{"compound": "Ir", "space_group": "No. 225", "system": "random substitution of iridium by tungsten, concentration of 5.8 per 100 host sites", "method": "DFT-PBEsol", "root-mean-square displacement of the atoms from their lattice sites [Å]": 0.03, "largest principal strain against the perfect crystal at equal volume (in any cell, uncertain by up to 2 points) [%]": 0.1}
{"compound": "Rh(111) surface step (CH3)3CNH2(a) → CH3C(CH2)(CH3)NH2(a) + H(a) (1.9 MeCp/nm² preadsorbed)", "system": "cell cross-section 1.57 nm^2", "method": "harmonic transition-state theory on RPBE//rev-vdW-DF2", "remark": "any barrier to entering the layer is left out; may be too fast, as any rise to the separated fragments isn't counted", "log10 of the reaction probability per collision from the gas (300 °C, if the layer doesn't block it)": -15.9}
{"compound": "silicon (amorphous, hydrogenated, 10 at.% H, cell formula H12Si108)", "system": "reaction Si-Si + H2S → Si-SH + H-Si of one molecule with one Si-Si bond, at one 2.45 Å bond picked for a low product, with the attacked Si bonded to 1 H and 3 Si, and the leaving Si to 4 Si at angles of 109°, 119° and 122° to the bond", "method": "r2SCAN+rVV10", "remark": "barely checked against measurements; a learned potential made the glass; other bonds change too; probably about 0.2 eV too low, to judge by coupled cluster on molecules", "activation barrier (from the molecule's lowest state beside the bond) [eV]": 1.66}
{"compound": "added Mo atom in a-ZrO2", "system": "Fermi energy at midgap", "method": "HSE06 on r2SCAN geometries", "remark": "not checked against measurements; a learned potential made the glass", "most stable charge state [e]": 4}